First-principles data

Task: estimate the HSE06 hybrid DFT result for SrMoON2 (space group Pmc21).
Answer: theoretical bandgap 1.4 eV

Q: What does r2SCAN shifted to the HSE06 gap give for CaPuTiO6 (space group P-31c)?
A: The refractive index at 589 nm (E ⊥ c) is 2.42 and the refractive index at 589 nm for light polarized along c is 2.01.

Q: What does r2SCAN meta-GGA give for ZrMgSc (space group I4mm) (remark: metallic, and in good metals electrons carry most of the heat)?
A: The κe (Wiedemann–Franz, 300 K) is 17 W m-1 K-1, the B/G ratio is 1.67, the longitudinal sound velocity is 5.32 km s⁻¹, the shear wave velocity is 3.07 km s⁻¹, the average sound velocity is 3.41 km s⁻¹, the ΘD is 354 K and the κ_min is 0.78 W m-1 K-1.

Task: estimate the r2SCAN+rVV10 result for C8H12Ag2FeN4O2S2 (space group P21/c).
Answer: mean atoms-in-molecules (AIM) charge on S 1.21 e

Q: What does r2SCAN meta-GGA give for Mg3Eu4H14 (space group P-62m)?
A: The net spin moment is 1.3 μ_B/atom.

Task: estimate the r2SCAN meta-GGA result for Tl3Th (space group Pm-3m).
Answer: plasma frequency ωp 6.55 eV, rms band velocity at the Fermi level 8.84 ×10⁵ m/s and resistivity–mean free path product (ρλ) 11.0 ×10⁻¹⁶ Ω m²

Task: estimate the r2SCAN meta-GGA result for PtRuCoV (space group Pmmm).
Answer: total DOS at the Fermi energy calculated with SOC 0.62 per eV per atom and cohesive energy per atom with spin-orbit coupling (SOC) 5.43 eV per atom

Task: estimate the r2SCAN meta-GGA result for ordered Pt3In0.75Ga0.25 (space group P4/mmm).
Answer: PDOS(EF) of platinum 5d orbitals per eV per atom of Pt 0.87, PDOS(EF) of indium 5s orbitals per eV per atom of In 0.17, PDOS(EF) of indium 5p orbitals per eV per atom of In 0.11, PDOS(EF) of gallium 4s orbitals per eV per atom of Ga 0.11 and PDOS(EF) of gallium 4p orbitals per eV per atom of Ga 0.12

Q: What does r2SCAN meta-GGA give for HfKON (space group Pca21)?
A: The enthalpy of formation is -2.1 eV per atom.

Q: What does r2SCAN meta-GGA give for AgYOTe (space group P4/nmm)?
A: The electric field gradient Vzz at Ag is -1.40 ×10²¹ V/m², the Ag quadrupolar asymmetry parameter ηQ is 0.00, the electric field gradient Vzz at Y is 9.46 ×10²¹ V/m², the Y quadrupolar asymmetry parameter ηQ is 0.00, the electric field gradient Vzz at O is 0.055 ×10²¹ V/m² and the O quadrupolar asymmetry parameter ηQ is 0.00.

Q: What does r2SCAN meta-GGA give for IrNi2S4 (space group Imma)?
A: The total DOS at the Fermi energy calculated with SOC is 0.56 per eV per atom and the cohesive energy per atom with spin-orbit coupling (SOC) is 4.39 eV per atom.

Q: What does r2SCAN meta-GGA give for Pt12Cr3Hf (space group P4/mmm)?
A: The plasma frequency ωp is 3.92 eV, the rms band velocity at the Fermi level is 2.76 ×10⁵ m/s, the resistivity–mean free path product (ρλ) is 10.6 ×10⁻¹⁶ Ω m², the minimum plasma energy ħω_p is 3.12 eV, the largest principal plasma frequency is 4.26 eV and the ρλ along the most favorable axis is 9.07 ×10⁻¹⁶ Ω m².